{"formula": "Sr2Ni3CuGe2", "sg": "P3m1", "xc": "r2SCAN", "resistivity times mean free path along worst axis [×10⁻¹⁶ Ω m²]": 259}
{"formula": "rhombohedral In₄MgGeSe₈", "sg": "No. 160", "xc": "r2SCAN+rVV10", "resistivity times mean free path along worst axis [×10⁻¹⁶ Ω m²]": 285}
{"formula": "tetragonal Y₄GeBi₂", "sg": "No. 122", "xc": "r2SCAN+rVV10", "resistivity times mean free path along worst axis [×10⁻¹⁶ Ω m²]": 66.3, "spin polarisation of current [%]": 95}
{"formula": "tetragonal ZnPd₄Sc₅", "sg": "No. 123", "xc": "r2SCAN", "resistivity times mean free path along worst axis [×10⁻¹⁶ Ω m²]": 11.2}